First-principles data

Q: What does r²SCAN give for an O atom (bonded to 2 In and 1 Ga; 3.97 Å from the defect) at interstitial H (charge -1; as H on metal; nearest metals Zn at 1.7 Å, In at 1.9 Å, Zn at 2.7 Å, In at 2.9 Å and Ga at 3.3 Å) in InGaZnO₄ in the amorphous phase (remark: not checked against measurements; a learned potential made the glass; usually not the lowest form at this charge; includes a lasting rearrangement of the glass; without the cell's charged background, about 0.2 eV higher per unit of positive charge; with the core hole its sign may differ)?
A: The O 1s binding energy shift in the initial-state approximation, relative to the O mean in the pristine film is -0.41 eV and the initial-state O 1s core-level binding energy shift relative to the same atom in the defect-free structure is -0.03 eV.